Simulation summary

## monoclinic zirconium oxide, O vacancy defect neighboring substitutional Sr on the Zr site, charge +1, spin 1/2, on the O site with 3 Zr at a mean 2.09 Å, about C1 symmetry, nucleus: O with 4 Zr at 2.17 to 2.27 Å, 2.82 Å from the atom with the most spin
DD-PBE0 on HSE06 geometries results
remark: this charge is never the stable one
isotropic ¹⁷O hyperfine constant A_iso: -3.91 MHz
anisotropic part b of the ¹⁷O hyperfine interaction (A∥ = a_iso + 2b): -3.69 MHz
nuclear quadrupole coupling constant of ¹⁷O: -0.87 MHz
Voronoi spin population of the atom: 0.020 electrons

## HfSiO₄ (hafnium orthosilicate) (I4₁/amd), substitutional Fe on the Hf site, charge 0, spin 3, about C1 symmetry, nucleus: O with 1 Si at 1.63 Å, 1 Fe at 1.99 Å and 1 Hf at 2.23 Å, 1.99 Å from the atom with the most spin, mean of 2 alike
PBEsol on HSE06 geometries results
remark: the ground state is unsure; not a gapped ground state in this method
isotropic ¹⁷O hyperfine constant A_iso: -13.0 MHz
anisotropic part b of the ¹⁷O hyperfine interaction (A∥ = a_iso + 2b): -1.76 MHz
Voronoi spin population of the atom: 0.119 electrons

## c-indium sesquioxide, substitutional Mg on the In site neighboring substitutional Ge on the In site, charge +1, spin 1/2, on the In site with 6 O at a mean 2.18 Å and the In site with 6 O at a mean 2.19 Å, about C1 symmetry, nucleus: O with 1 Mg at 2.09 Å and 3 In at 2.21 to 2.23 Å, 2.53 Å from the atom with the most spin
HSE results
remark: a lower, rearranged state exists
isotropic ¹⁷O hyperfine constant A_iso: -30.2 MHz
anisotropic part b of the ¹⁷O hyperfine interaction (A∥ = a_iso + 2b): -24.5 MHz
nuclear quadrupole coupling constant of ¹⁷O: -1.82 MHz
asymmetry parameter η: 0.58
Voronoi spin population of the atom: 0.145 electrons
s-orbital spin population in the atom's PAW sphere: 0.005 electrons

## alpha-quartz SiO2 (P3221), Re on Si's site, charge 0, spin 1/2, about C2 symmetry, nucleus: O with 2 Si at 1.61 Å, 4.25 Å from the atom with the most spin, mean of 2 alike
DD-PBE0 on HSE06 geometries results
isotropic ¹⁷O hyperfine constant A_iso: -0.50 MHz
anisotropic part b of the ¹⁷O hyperfine interaction (A∥ = a_iso + 2b): -0.21 MHz
nuclear quadrupole coupling constant of ¹⁷O: -5.60 MHz
Voronoi spin population of the atom: 0.001 electrons

## Si₂N₂O (disilicon dinitride oxide) (Cmc2₁), O on the N site neighboring N on the O site, charge +1, spin 1/2, about C1 symmetry, nucleus: O with 3 Si at 1.77 to 1.79 Å, part of the defect, 2.86 Å from the atom with the most spin
DD-PBE0 on HSE06 geometries results
isotropic ¹⁷O hyperfine constant A_iso: 3.29 MHz
anisotropic part b of the ¹⁷O hyperfine interaction (A∥ = a_iso + 2b): -0.11 MHz
nuclear quadrupole coupling constant of ¹⁷O: 6.53 MHz
Voronoi spin population of the atom: -0.002 electrons

## sapphire (aluminium oxide), substitutional Ni on the Al site, charge -1, spin 1, about C3 symmetry, nucleus: O with 4 Al at 1.83 to 2.01 Å, 4.2 Å from the atom with the most spin, mean of 3 alike
r²SCAN on HSE06 geometries results
remark: in a test radical the isotropic part was over 25% off the all-electron value
isotropic ¹⁷O hyperfine constant A_iso: -1.25 MHz
anisotropic part b of the ¹⁷O hyperfine interaction (A∥ = a_iso + 2b): -0.31 MHz

## β-gallia, substitutional C on the O site neighboring substitutional C on the O site, charge +1, spin 1/2, on the O site with 3 Ga at a mean 1.91 Å and the O site with 3 Ga at a mean 1.91 Å, about Ci symmetry, nucleus: O with 3 Ga at 1.83 to 1.92 Å, 2.9 Å from the atom with the most spin, mean of 2 alike
PBEsol on HSE06 geometries results
isotropic ¹⁷O hyperfine constant A_iso: -7.12 MHz
anisotropic part b of the ¹⁷O hyperfine interaction (A∥ = a_iso + 2b): -2.42 MHz
nuclear quadrupole coupling constant of ¹⁷O: 6.43 MHz
Voronoi spin population of the atom: 0.014 electrons

## HfO2 (Pca21), interstitial O next to interstitial O, charge +1, spin 1/2, about C1 symmetry, nucleus: O with 1 O at 1.32 Å and 3 Hf at 2.15 to 2.80 Å, part of the defect, 1.32 Å from the atom with the most spin
DD-PBE0 on HSE06 geometries results
remark: this charge is never the stable one; the electron may be partly the host's own
isotropic ¹⁷O hyperfine constant A_iso: -27.2 MHz
anisotropic part b of the ¹⁷O hyperfine interaction (A∥ = a_iso + 2b): -57.5 MHz
nuclear quadrupole coupling constant of ¹⁷O: -15.0 MHz
Voronoi spin population of the atom: 0.312 electrons

## C-type yttrium(III) oxide, Y vacancy defect neighboring substitutional F on the O site, charge -1, spin 1/2, on the Y site with 6 O at a mean 2.28 Å, about C1 symmetry, nucleus: O with 3 Y at 2.28 to 2.40 Å, with the most spin
DD-PBE0 on HSE06 geometries results
remark: this charge is never the stable one
isotropic ¹⁷O hyperfine constant A_iso: -42.0 MHz
anisotropic part b of the ¹⁷O hyperfine interaction (A∥ = a_iso + 2b): -128 MHz
nuclear quadrupole coupling constant of ¹⁷O: -16.2 MHz
Voronoi spin population of the atom: 0.898 electrons

## periclase (magnesia), substitutional Hf on the Mg site, charge 0, spin 1, about C2h symmetry, nucleus: O with 5 Mg at 2.04 to 2.13 Å and 1 Hf at 2.19 Å, 2.19 Å from the atom with the most spin, mean of 2 alike
DD-PBE0 on HSE06 geometries results
isotropic ¹⁷O hyperfine constant A_iso: -5.55 MHz
anisotropic part b of the ¹⁷O hyperfine interaction (A∥ = a_iso + 2b): -3.37 MHz
nuclear quadrupole coupling constant of ¹⁷O: -0.95 MHz
Voronoi spin population of the atom: 0.075 electrons

## α-quartz GeO2 (P3121), Al on Ge's site next to F on O's site, charge -1, spin 1/2, about C1 symmetry, nucleus: O with 2 Ge at 1.73 to 1.79 Å, 1.79 Å from the atom with the most spin, the lower in isotropic coupling's size of 2 such
DD-PBE0 on HSE06 geometries results
remark: this charge is never the stable one
isotropic ¹⁷O hyperfine constant A_iso: -61.9 MHz
anisotropic part b of the ¹⁷O hyperfine interaction (A∥ = a_iso + 2b): -15.1 MHz
nuclear quadrupole coupling constant of ¹⁷O: -7.25 MHz
Voronoi spin population of the atom: 0.087 electrons

## C (carbon) (Fd3̄m), O substitutional neighboring a Be substitutional, charge -1, spin 1/2, about Cs symmetry, nucleus: O with 2 C at 1.45 Å and 1 Be at 1.62 Å, part of the defect, 2.07 Å from the atom with the most spin
r²SCAN on HSE06 geometries results
remark: in a test radical the isotropic part was over 25% off the all-electron value
isotropic ¹⁷O hyperfine constant A_iso: -176 MHz
anisotropic part b of the ¹⁷O hyperfine interaction (A∥ = a_iso + 2b): -14.2 MHz

## hexagonal La2O3 (P-3m1), Cr on La's site, charge -2, spin 5/2, about C1 symmetry, nucleus: O with 4 La at 2.33 to 2.65 Å, 2.89 Å from the atom with the most spin
PBEsol on HSE06 geometries results
remark: this charge is never the stable one; the ground state is unsure
isotropic ¹⁷O hyperfine constant A_iso: -3.94 MHz
anisotropic part b of the ¹⁷O hyperfine interaction (A∥ = a_iso + 2b): -1.10 MHz
nuclear quadrupole coupling constant of ¹⁷O: -1.84 MHz
Voronoi spin population of the atom: 0.069 electrons

## cassiterite (stannic oxide), substitutional Mo on the Sn site, charge +1, spin 1/2, about D2h symmetry, nucleus: O with 3 Sn at 2.06 Å, 3.61 Å from the atom with the most spin, mean of 4 alike
HSE results
isotropic ¹⁷O hyperfine constant A_iso: -0.90 MHz
anisotropic part b of the ¹⁷O hyperfine interaction (A∥ = a_iso + 2b): 0.22 MHz
nuclear quadrupole coupling constant of ¹⁷O: 6.70 MHz
asymmetry parameter η: 0.09
Voronoi spin population of the atom: 0.001 electrons

## HfZrO₄ (hafnium zirconate) (Pc), substitutional Y on the Zr site neighboring substitutional N on the O site, polar orthorhombic phase, Hf and Zr in alternate (001) planes, charge +1, spin 1/2, on the O site with 2 Hf and 1 Zr at a mean 2.11 Å, about C1 symmetry, nucleus: O with 2 Hf at 2.06 to 2.24 Å, 1 Zr at 2.15 Å and 1 Y at 2.34 Å, 2.77 Å from the atom with the most spin
r²SCAN on HSE06 geometries results
remark: in a test radical the isotropic part was over 25% off the all-electron value
isotropic ¹⁷O hyperfine constant A_iso: -3.35 MHz
anisotropic part b of the ¹⁷O hyperfine interaction (A∥ = a_iso + 2b): -2.26 MHz

## zircon (ZrSiO₄), substitutional N on the O site, charge +3, spin 1, about C1 symmetry, nucleus: O with 1 Si at 1.63 Å and 2 Zr at 2.17 to 2.23 Å, 2.95 Å from the atom with the most spin
DD-PBE0 on HSE06 geometries results
remark: this charge is never the stable one; a lower, rearranged state exists
isotropic ¹⁷O hyperfine constant A_iso: -1.96 MHz
anisotropic part b of the ¹⁷O hyperfine interaction (A∥ = a_iso + 2b): -1.40 MHz
nuclear quadrupole coupling constant of ¹⁷O: -2.49 MHz
Voronoi spin population of the atom: 0.014 electrons